Computed values

## CaY2SnC (space group P4/mmm)
PET-MAD-S 1.6 (machine-learned potential) results
lowest zone-centre optic mode frequency (negative when imaginary): 106.7 cm⁻¹

## trigonal In₃Pd₂ (space group P-3m1)
PBEsol results
lowest zone-centre optic mode frequency (negative when imaginary): 91.05 cm⁻¹